Computed values

optB88-vdW on rev-vdW-DF2 geometries predicts that an ordered monolayer of the thiol C6H6S (R-SH → RS* + H*, R = phenyl, H* on a surface anion) on adsorbate-free wurtzite-structure ZnO(10-10) (grafting density 2.98 molecules/nm², 1 per simulation cell) (remark: not checked against measurements) has a grafting energy per molecule from the vapour onto the ungrafted surface (favourable when negative) of -2.47 eV.

optB88-vdW on rev-vdW-DF2 geometries predicts that an ordered monolayer of the alcohol C10H5F17O (R-OH → RO* + ½ H2, R = 1H,1H,2H,2H-perfluorodecyl) on pristine (111) facet of Al (grafting density 2.42 molecules/nm², 1 per simulation cell) (remark: not checked against measurements; a thicker slab binds a little more weakly) has a grafting energy per molecule from the vapour onto the ungrafted surface (favourable when negative) of -2.36 eV.

BEEF-vdW on rev-vdW-DF2 geometries predicts that an ordered monolayer of the phosphonic acid C11H25O3P (R-PO(OH)2 → RPO3H* + H*, R = undecyl, H* on a surface anion) on pristine (110) surface of rutile SnO2 (grafting density 3.11 molecules/nm², 2 per simulation cell) (remark: not checked against measurements; sensitive to the slab's thickness; a proton has passed between the heads, so the equation gives their average form) has a grafting energy per molecule from the vapour onto the ungrafted surface (favourable when negative) of -3.41 eV.

rev-vdW-DF2 predicts that an ordered monolayer of the amine C4H11N (R-NH2 → RNH2*, R = butyl) on bare WC(0001), ending in W (grafting density 5.47 molecules/nm², 2 per simulation cell) (remark: not checked against measurements) has a grafting energy per molecule from the vapour onto the ungrafted surface (favourable when negative) of -1.29 eV, a reaction energy per unit area relative to the uncoated surface and gas-phase molecules (negative = favorable) of -7.1 eV/nm² and a work function Φ of the uncoated substrate of 5.13 eV.

rev-vdW-DF2 gives an ordered monolayer of the amine C12H27N (R-NH2 → RNH2*, R = dodecyl) on pristine (110) surface of rutile TiO2 (grafting density 5.23 molecules/nm², 2 per simulation cell) (remark: not checked against measurements; sensitive to the slab's thickness; not every molecule is bonded to the surface) a grafting energy per molecule from the vapour onto the ungrafted surface (favourable when negative) of -1.90 eV and a reaction energy per unit area relative to the uncoated surface and gas-phase molecules (negative = favorable) of -9.9 eV/nm².

BEEF-vdW on rev-vdW-DF2 geometries predicts that an ordered monolayer of the amine C8H19N (R-NH2 → RNH2*, R = octyl) on adsorbate-free hexagonal-phase La2O3(0001) (grafting density 3.74 molecules/nm², 2 per simulation cell) (remark: not checked against measurements) has a grafting energy per molecule from the vapour onto the ungrafted surface (favourable when negative) of -0.92 eV.

r²SCAN+rVV10 on rev-vdW-DF2 geometries gives an ordered monolayer of the alcohol C4H10O (R-OH → RO* + ½ H2, R = butyl) on pristine (110) facet of Mo (grafting density 3.58 molecules/nm², 1 per simulation cell) (remark: not checked against measurements) a grafting energy per molecule from the vapour onto the ungrafted surface (favourable when negative) of -2.11 eV and a work function Φ of the uncoated substrate of 4.76 eV.

optB88-vdW on rev-vdW-DF2 geometries gives an ordered monolayer of the sulfonic acid C8H18O3S (R-SO3H → RSO3* + ½ H2, R = octyl) on clean NiAl(110) surface (grafting density 3.46 molecules/nm², 2 per simulation cell) (remark: not checked against measurements) a grafting energy per molecule from the vapour onto the ungrafted surface (favourable when negative) of -2.87 eV.